First-principles data

Calculations on Si substituting for In (site 3 of 6) in In3As2Sb (space group Pm) (1 in 12) with r2SCAN+D3(BJ) (remark: doubtful: it includes the strain energy of another functional's geometry) yield a substitutional energy of 1.48 eV. Calculations on 2H-Ge with vdW-DF-cx yield a computed VBM–CBM gap of 0.00 eV. With PBE+D3(BJ), we obtain for Mo2ReS4TaTe4 (space group Pm) a density of 8.110 g/cm^3, a mean distance to the closest neighbouring atom of 2.504 Å, a cell length a of 5.776 Å, a b of 3.338 Å, a c lattice constant of 12.73 Å and a conventional unit cell angle β of 91.88 °. With r2SCAN, we obtain for the (100) GaInTe5 surface (space group I-4) (11.9 Å film) (remark: doubtful: it includes the strain energy of another functional's geometry) an E_surf of 0.18 J m-2. With PBEsol, we obtain for a (100) film of HfO2 (about 7 Å thick, with S for the outermost O) a work function of 4.18 eV. With PBEsol, we obtain for substitutional In on the Cd site (InCd) in CdO (space group F-43m) (1 in 16) a computed energy gap between occupied and unoccupied states of 0.000 eV. With LDA, we obtain for GaLiS2 (space group Pmn21) a harmonic mean of the directional hole effective masses of 1.008 m_0. Calculations on Hf3VO8 (space group C222) with r2SCAN (remark: doubtful: it includes the strain energy of another functional's geometry) yield a formation energy of -3.51 eV per atom. With PBE, we obtain for the (11-20) LiNbO3-type O3SnZn surface (space group R3c) (10.7 Å film) a mean distance to the closest neighbouring atom of 1.999 Å, a film thickness (nucleus to nucleus) of 10.27 Å and a minimum interatomic distance of 1.882 Å. Calculations on MgSnO2 (space group P21/m) with PBEsol yield a cell length a of 4.979 Å, a b of 3.508 Å, a c lattice constant of 7.463 Å, a density of 4.577 g/cm^3, a mean distance to the closest neighbouring atom of 2.036 Å and a conventional unit cell angle β of 103.1 °. Calculations on rock-salt MgS (space group Fm-3m) with HSE06@PBE yield a computed min. direct gap of 4.966 eV. Calculations on C substituting for N in RbWN2F (space group P4/mmm) (25% C) with PBEsol yield an average DOS within approximately ±0.4 eV of the Fermi level of 0.310 states/eV per atom. With SevenNet-l3i5 (machine-learned potential), we obtain for the (11-20) Al5As3P2 surface (space group R3m) (6.0 Å film) an E_surf of 0.78 J m-2. Calculations on AlGa3Lu4O12 (space group R3) with MS2 yield a computed VBM–CBM gap of 3.46 eV. Calculations on the (101) phi-AgIn2 surface (space group I4/mcm) (6.7 Å film) with r2SCAN yield an E_surf of 0.55 J m-2. With r2SCAN, we obtain for neutral antisite Ti on the Si sublattice (TiSi) in O4SiTi (space group Cmmm) (24-atom cell, from the pure elements) (remark: doubtful: it includes the strain energy of another functional's geometry) a formation energy E_f of -1.15 eV. With r2SCAN, we obtain for the (110) MgTi surface (space group Pm-3m) (14.1 Å film) a computed VBM–CBM gap of 0.00 eV. Calculations on Sc6Al3GaN10 (space group Amm2) with r2SCAN yield a mean atomic volume of 10.4 Å³/atom. With PBEsol, we obtain for SiSn (space group Imm2) a cell length a of 4.196 Å, a b of 4.246 Å, a c lattice constant of 18.00 Å, a density of 4.560 g/cm^3, a mean distance to the closest neighbouring atom of 2.537 Å and a minimum pair distance r_min (H atoms omitted) of 2.437 Å. Calculations on the (111) Si surface (6.3 Å film, hydrogen-capped) with LDA yield a VBM depth below vacuum of 5.03 eV. Calculations on the (11-20) AgIn surface (space group P-6m2) (4.9 Å film) with PBE yield a work function of 4.25 eV. Calculations on HfO4Sn (space group Pmma) with PBE yield a formation energy of -2.21 eV per atom. Calculations on AlLiS2 (space group R3m) with HSE06 yield a computed min. direct gap of 2.654 eV. With PBE, we obtain for substitutional Ni on the Cu site (NiCu) in Al6Cu2Ru (space group P-3m1) (1 in 8) (remark: doubtful: it includes the strain energy of another functional's geometry) a substitutional energy of -0.77 eV.